Simulation summary

| Crystal | Symmetry | Theory | Remark | Formation energy per atom [eV atom⁻¹] | observed |
|---|---|---|---|---|---|
| D022 TiAl3 | I4/mmm | PW91 | - | -0.4 | formation enthalpy = -142.26 kJ/mol (298 K) |
| NbPI | P-6m2 | rSCAN | doubtful: it includes the strain energy of another functional's geometry | -0.3 | - |